Mo3SSe3Te2, freestanding sheet
functional: revPBE
remark: doubtful
conduction band minimum below the vacuum level: 3.7 eV

KSbSe2 (P2/c), (001) surface, thickness t = 12.5 Å
functional: DFT-PBE
conduction band minimum below the vacuum level: 3.8 eV

ordered Ga0.2Al0.8As0.6Sb0.4 (R3m), (11-20) surface, thickness t = 6.2 Å
functional: DFT-HSE06
conduction band minimum below the vacuum level: 4.8 eV

zinc-blende CdTe (F-43m), (110) surface, 11.7 Å film
functional: DFT-PBE
conduction band minimum below the vacuum level: 4.0 eV
observed: CdTe (F-43m): electron affinity 4.5 eV (300 K)

rock-salt AgCl, (001) surface, thickness t = 5.5 Å
functional: DFT (LDA)
conduction band minimum below the vacuum level: 4.9 eV
observed: AgCl (Fm-3m): electron affinity 3 eV

wulfenite (PbMoO4) (I41/a), (001) surface, 6.0 Å film
functional: DFT-PBEsol
conduction band minimum below the vacuum level: 4.1 eV

HfSnO4 (Cmmm), (100) surface, thickness t = 10.3 Å
functional: DFT-PBE
conduction band minimum below the vacuum level: 6.2 eV

BaNa2S2 (P-3m1), (11-20) surface, thickness t = 9.1 Å
functional: DFT-PBE
conduction band minimum below the vacuum level: 1.9 eV